Simulation summary

## RuH2(PF3)4* → RuH(PF3)4* + H* step on Al-terminated RuAl(100) at a CH3 precoverage of 2.5 nm⁻², surface cell area 1.61 nm²
optB88-vdW//rev-vdW-DF2 results
remark: the same calculation in rev-vdW-DF2 missed its lab check on clean surfaces' barriers; any barrier to entering the layer is left out; only an estimate, as no saddle converged; the top lies below the separated reactants or products
transition-state level on the energy profile, with the gas-phase reactant as zero: -1.06 eV

## MgZnO2 (space group Pmc2_1, No. 26), C interstitial, ordered alloy, under the most favorable growth conditions for the defect, Δμ_C = 0 eV relative to the elemental phase
r²SCAN with HSE06 band edges results
remark: a lower state may be missing; an unsure finite-size correction; not checked against measurements
formation energy (charge +4, Fermi level at VBM): -2.77 eV

## Bi_5 cluster on hydroxylated α-Al2O3(0001) with 15.3 bridging OH groups per nm², most stable three-dimensional or standing geometry
r²SCAN+rVV10 results
shortest Bi-Bi distance in the cluster: 3.00 Å
shortest distance to a surface O atom: 2.93 Å
Bader net charge on the supported cluster (positive = electron-deficient): 0.08 e
μ_spin(cluster), Hirshfeld: 0.9 μ_B
E_adh (vs. isolated cluster at its as-adsorbed geometry, positive if bound): 0.89 eV

## boron nitride (BN) (space group F-43m, No. 216), defect pair of a Si-on-B substitution and a C-on-B substitution, Cs geometry, charge q = 0
HSE06 at r²SCAN's lattice results
interatomic distance d_C–N from the defect C, averaged over 3 adjacent N atoms: 1.493 Å
interatomic distance d_Si–N from the defect Si, averaged over 3 adjacent N atoms: 1.696 Å

## amorphous SiO2 slab bearing 4.1 OH per square nanometer of surface, band of the bend of CH bonded to two C and Ru (mixed with the C-C stretch of CH bonded to two C and Ru; the 2nd highest in wavenumber of 3 such; 3 modes per cell) at the reacting site before the step O-H* + O-Ru(EtCp)* → (O)2Ru* + EtCpH (earlier: Ru(EtCp)(dmpd) binds at O-H and loses dmpd as Hdmpd; dmpd = 2,4-dimethylpentadienyl), cell area 1.5 nm²
rev-vdW-DF2 results
remark: such values missed their lab check in r2SCAN+rVV10; one small patch, and a learned potential made the glass
harmonic freq. (intensity-weighted avg.): 1024 cm^-1

## O-deficient site (V_O) with 2 H added, close to the monoclinic HfO2(001)/a-SiO2 interface, d = 5.9 Å from interface 1 into m-HfO2
HSE results
remark: one site in one model; the passivant doesn't stay bonded at the defect
total spin moment in charge state +4: 0.00 μ_B

## hydrogen-passivated (2×1) reconstruction of the silicon (001) surface, outside the reaction site, reaction P(SiH3)3(g) → P(SiH3)2* + SiH3* (dissociative adsorption) at neighbouring atoms of two dimers in one row (bare Si and bare Si), 2.36 nm² surface cell
HSE06-D3(BJ)//r²SCAN+rVV10 results
remark: not checked against measurements
ΔE_ads before reaction (negative if bound): -1.86 eV
reaction energy from separated reactants to product: -3.18 eV

## amorphous GeSe2, reaction Ge-Se + HF → Ge-F + H-Se of one molecule with one Ge-Se bond, at one 2.56 Å bond picked for a low transition state, with the attacked Ge bonded to 2 Se, and the leaving Se to 2 Ge at an angle of 111° to the bond, with the molecule beside it, before it reacts
r²SCAN+rVV10 results
remark: a learned potential made the glass
interatomic distance from the attacked Ge center to the leaving-group Se: 2.62 Å
interatomic distance from the attacked Ge center to the F of the reacting molecule: 3.23 Å
d(F_molecule–H_transferred): 0.97 Å
Se···H distance (leaving atom to transferred atom): 2.09 Å

## bilayer of HfSSe (S-Hf-Se from the bottom) in AbC AbC stacking, anion positions in capital letters, lowest atomic plane first
r²SCAN+rVV10 results
remark: not checked against measurements
electrostatic potential jump from the vacuum below to the vacuum above: -81.0 mV
interlayer electron transfer (bottom to top): -0.36 ×10¹² cm⁻²

## otherwise bare Si0.5Ge0.5(001)-2×1 surface, biaxially strained by −2.0% to match the in-plane lattice of Si, reaction CH2* → CH* + H* (decomposition of an adsorbed fragment; the group's H moves to a surface Ge atom that is bonded to its site) bridging neighbouring atoms of two dimers in one row (Si and Si), 2.36 nm² surface cell
HSE06-D3(BJ)//r²SCAN+rVV10 results
remark: r2SCAN+rVV10 missed its lab check on barriers; a state with two lone dangling bonds may have a lower, spin-polarized form; may include a dimer's change of tilt; one random arrangement of the alloy; other bonds change too; the path was followed in a higher electronic state
reverse barrier height Eb,rev: 1.42 eV

## gas-phase conversion of HfCl3F to HfCl2F2 via protonolysis by HF with release of HCl
transition-state theory with Eckart tunneling on ωB97M-V//ωB97X-D3(BJ) results
remark: this method missed its lab check on rates
base-10 logarithm of the limiting high-pressure rate constant k∞ in cm³ molecule⁻¹ s⁻¹ at 100 °C: -12.5
base-10 logarithm of the limiting high-pressure rate constant k∞ in cm³ molecule⁻¹ s⁻¹ at 200 °C: -12.6
base-10 logarithm of the limiting high-pressure rate constant k∞ in cm³ molecule⁻¹ s⁻¹ at 300 °C: -12.6
base-10 logarithm of the limiting high-pressure rate constant k∞ in cm³ molecule⁻¹ s⁻¹ at 400 °C: -12.6

## reaction AlH(CH3)2* → Al(CH3)2* + H* on Al-terminated γ-TiAl(110) precovered with 17.5 F per nm², surface cell area 1.37 nm²
RPBE//rev-vdW-DF2 results
remark: the surface itself rearranges; the layer has a lower arrangement that the search missed; the barrier may be too high, as the path starts above the reactants' lowest state; the layer rearranges into a higher form than its reference, and a lower one may exist; the search may have missed a lower arrangement of the layer; may include a further rebuilding of the surface
reverse Ea relative to isolated adsorbed products: 2.52 eV